With PET-OMAD-S (machine-learned potential), we obtain for Pb2Cd2SnSe5 (R-3m) a C44 of 29.49 GPa, a VRH Poisson's ratio of 0.332, a longitudinal sound speed in the polycrystalline material of 3.334 km s⁻¹, a polycrystalline transverse sound velocity of 1.671 km s⁻¹ and an elastic Debye temperature θD of 189.7 K.
With DFT (r2SCAN), we obtain for CaYPTe (R3m) a C44 of 44.91 GPa, a VRH Poisson's ratio of 0.219, a longitudinal sound speed in the polycrystalline material of 5.102 km s⁻¹, a polycrystalline transverse sound velocity of 3.059 km s⁻¹ and an elastic Debye temperature θD of 334.2 K.
With EAM (force field), we obtain for ordered TaW0.2Mo0.8 (P4/mmm) a C44 of 102.7 GPa, a VRH Poisson's ratio of 0.322, a longitudinal sound speed in the polycrystalline material of 4.837 km s⁻¹, a polycrystalline transverse sound velocity of 2.479 km s⁻¹ and an elastic Debye temperature θD of 323.3 K.
With SevenNet-l3i5 (machine-learned potential), we obtain for CuFeSb (R3m) a C44 of 10.10 GPa, a VRH Poisson's ratio of 0.406, a longitudinal sound speed in the polycrystalline material of 3.804 km s⁻¹, a polycrystalline transverse sound velocity of 1.515 km s⁻¹ and an elastic Debye temperature θD of 200.5 K.
Calculations on CoPt2Ni3 (P-3m1) with EAM (force field) yield a C44 of 57.41 GPa, a VRH Poisson's ratio of 0.355, a longitudinal sound speed in the polycrystalline material of 4.355 km s⁻¹, a polycrystalline transverse sound velocity of 2.066 km s⁻¹ and an elastic Debye temperature θD of 300.5 K.
Calculations on MnNbO4 (I-4m2) with PET-OMat-S (machine-learned potential) (remark: doubtful: it relaxed to a cell whose proportions differ from the given one's by over 8%) yield a C44 of 28.31 GPa, a VRH Poisson's ratio of 0.363, a longitudinal sound speed in the polycrystalline material of 6.899 km s⁻¹, a polycrystalline transverse sound velocity of 3.203 km s⁻¹ and an elastic Debye temperature θD of 457.0 K.
Calculations on TiAg2 (P6/mmm) with PET-OMAD-S (machine-learned potential) yield a C44 of 20.41 GPa, a VRH Poisson's ratio of 0.351, a longitudinal sound speed in the polycrystalline material of 4.399 km s⁻¹, a polycrystalline transverse sound velocity of 2.110 km s⁻¹ and an elastic Debye temperature θD of 277.4 K.
With MACE-MPA-0 (machine-learned potential), we obtain for Fe4IrAl5 (P4/mmm) a C44 of 132.6 GPa, a VRH Poisson's ratio of 0.231, a longitudinal sound speed in the polycrystalline material of 6.167 km s⁻¹, a polycrystalline transverse sound velocity of 3.646 km s⁻¹ and an elastic Debye temperature θD of 523.4 K.
With PET-OMat-S (machine-learned potential), we obtain for Cs2SCl4Br2 (I4/mmm) a C44 of 8.81 GPa, a VRH Poisson's ratio of 0.252, a longitudinal sound speed in the polycrystalline material of 2.473 km s⁻¹, a polycrystalline transverse sound velocity of 1.423 km s⁻¹ and an elastic Debye temperature θD of 145.1 K.
With PET-MAD-S 1.6 (machine-learned potential), we obtain for SrPtZn (P4/nmm) a C44 of 35.26 GPa, a VRH Poisson's ratio of 0.312, a longitudinal sound speed in the polycrystalline material of 3.241 km s⁻¹, a polycrystalline transverse sound velocity of 1.695 km s⁻¹ and an elastic Debye temperature θD of 198.5 K.
With DFT (r2SCAN), we obtain for AgHg2BSe4 (I-4) a C44 of 19.42 GPa, a VRH Poisson's ratio of 0.372, a longitudinal sound speed in the polycrystalline material of 3.408 km s⁻¹, a polycrystalline transverse sound velocity of 1.540 km s⁻¹ and an elastic Debye temperature θD of 178.8 K.
Calculations on stannite Ag2CdGeSe4 with PET-OMAD-S (machine-learned potential) yield a C44 of 20.02 GPa, a VRH Poisson's ratio of 0.377, a longitudinal sound speed in the polycrystalline material of 3.545 km s⁻¹, a polycrystalline transverse sound velocity of 1.577 km s⁻¹ and an elastic Debye temperature θD of 179.6 K.
With hybrid DFT (HSE06), we obtain for RbHI2 (I4/mcm) a C44 of 3.22 GPa, a VRH Poisson's ratio of 0.276, a longitudinal sound speed in the polycrystalline material of 1.981 km s⁻¹, a polycrystalline transverse sound velocity of 1.102 km s⁻¹ and an elastic Debye temperature θD of 107.3 K.
With MACE-MPA-0+D3(BJ) (machine-learned potential), we obtain for YBiO2I2 (P4mm) a C44 of 14.11 GPa and a VRH Poisson's ratio of 0.231.
Calculations on Mo5Al3 (I4/mcm) with EAM (force field) yield a C44 of 66.99 GPa, a VRH Poisson's ratio of 0.325, a longitudinal sound speed in the polycrystalline material of 6.387 km s⁻¹, a polycrystalline transverse sound velocity of 3.253 km s⁻¹ and an elastic Debye temperature θD of 431.3 K.
Calculations on Cs2MgCrH6 (P-3m1) with hybrid DFT (HSE06) yield a C44 of 5.95 GPa, a maximum local spin moment of 1.604 μ_B, a VRH Poisson's ratio of 0.254, a longitudinal sound speed in the polycrystalline material of 3.262 km s⁻¹, a polycrystalline transverse sound velocity of 1.873 km s⁻¹ and an elastic Debye temperature θD of 237.7 K.
With PET-OMat-S (machine-learned potential), we obtain for Y5PtZn4 (P4/mmm) a C44 of 38.03 GPa, a VRH Poisson's ratio of 0.275, a longitudinal sound speed in the polycrystalline material of 4.060 km s⁻¹, a polycrystalline transverse sound velocity of 2.264 km s⁻¹ and an elastic Debye temperature θD of 265.6 K.
Calculations on HfTiTaPd (P4mm) with MACE-MPA-0 (machine-learned potential) yield a C44 of 56.31 GPa and a VRH Poisson's ratio of 0.361.
With DFT-PBEsol, we obtain for Mg3RhZn8 (R3m) a C44 of 60.80 GPa and a VRH Poisson's ratio of 0.245.
With MACE-MPA-0 (machine-learned potential), we obtain for Sn2Ge3Se2Te3 (R3m) a C44 of 7.91 GPa, a VRH Poisson's ratio of 0.325, a longitudinal sound speed in the polycrystalline material of 2.594 km s⁻¹, a polycrystalline transverse sound velocity of 1.320 km s⁻¹ and an elastic Debye temperature θD of 144.2 K.
With SevenNet-0 (machine-learned potential), we obtain for SrIrGaO6 (P312) a C44 of 31.27 GPa, a VRH Poisson's ratio of 0.355, a longitudinal sound speed in the polycrystalline material of 4.539 km s⁻¹, a polycrystalline transverse sound velocity of 2.150 km s⁻¹ and an elastic Debye temperature θD of 298.4 K.
Calculations on CsAgO (I4/mmm) with DFT-PBEsol yield a C44 of 5.39 GPa, a VRH Poisson's ratio of 0.336, a longitudinal sound speed in the polycrystalline material of 2.597 km s⁻¹, a polycrystalline transverse sound velocity of 1.290 km s⁻¹ and an elastic Debye temperature θD of 145.0 K.
Calculations on InSiO3 (P-31m) with SevenNet-l3i5 (machine-learned potential) yield a C44 of 16.43 GPa, a VRH Poisson's ratio of 0.349, a longitudinal sound speed in the polycrystalline material of 6.276 km s⁻¹, a polycrystalline transverse sound velocity of 3.020 km s⁻¹ and an elastic Debye temperature θD of 422.3 K.
With PET-OMat-S+D3(BJ) (machine-learned potential), we obtain for ZrSHCl (R3m) a C44 of 8.61 GPa and a VRH Poisson's ratio of 0.272.